## tetragonal VPbO₃ in P4mm, #99
r2SCAN+U results
largest atomic moment: 0.71 μB
magnetisation: 0.00 T
lead of parallel spins over the best other order: -16 meV per magnetic atom

## orthorhombic AgBa in Pnma, #62, (010) facet
DFT (r2SCAN) results
surface energy: 0.49 J/m2